Computed values

1. reaction Ru(C6H6)(tmm)* + O* → Ru(C6H6)* + CH2C(CH2)CH2O* on Ru(0001), tmm: trimethylenemethane: r2SCAN+rVV10//rev-vdW-DF2 (remark: the same calculation in rev-vdW-DF2 missed its lab check; only an estimate, as no saddle converged) transition-state energy relative to the separately adsorbed reactants 0.79 eV
2. gas-phase dissociative ionization e⁻ + BH2(NEt2) → BH(NEt2)⁺ + H + 2 e⁻: ωB97M-V//ωB97X-D3(BJ) (remark: not checked against measurements) thermochemical onset at 0 K 10.49 eV
3. third transition state in the aqueous cleavage of the Si-O bond of Si(CH3)(OH)2-OSiH3 (a cluster model of a low-k organosilicate) by HF with HCl, 3 further explicit waters, etchant at 1 mol/L, its parts already together, associative path; at this point: Si-O breaks and H transfer: ωB97M-V/SMD//B3LYP-D4 WBI(Si–O_leaving) 0.27, IAO charge on the central Si atom 1.85 e, IAO charge on the leaving O -0.85 e
4. aqueous cleavage of the Si-Si bond of SiH2-SiH2 in the ring SiH2(SiH2)3 (a cluster model of amorphous silicon) by HF, associative pathway, 3 additional explicit waters, etchant concentration 1 mol/L: DLPNO-CCSD(T)/CBS//B3LYP-D4 plus ωB97M-V/SMD solvation (remark: this method missed its lab check) ΔG of the product complex vs. separated reactants (25 °C) -91.4 kJ/mol